Calculated properties

Task: estimate the PBEsol on HSE06 geometries result for the zirconium-yttrium pair (Zr_{Hf}–Y_{Hf}) in monoclinic HfO2 (P21/c) (charge 0, spin 1/2, about C1 symmetry, nucleus: Zr with 7 O at 1.99 to 2.26 Å, part of the defect, 3.72 Å from the atom with the most spin).
Answer: site spin magnetisation (Voronoi-cell integration) -0.002 electrons

Q: What does DD-PBE0 on HSE06 geometries give for the scandium-lanthanum pair (Sc_{Hf}–La_{Zr}) in hafnium zirconium oxide HfZrO4 (Pc) (polar orthorhombic phase, Hf and Zr in alternate (001) planes, charge -1, spin 1/2, about C1 symmetry, nucleus: La with 8 O at 2.30 to 2.93 Å, part of the defect, 2.31 Å from the atom with the most spin) (remark: this charge is never the stable one)?
A: The site spin magnetisation (Voronoi-cell integration) is 0.033 electrons.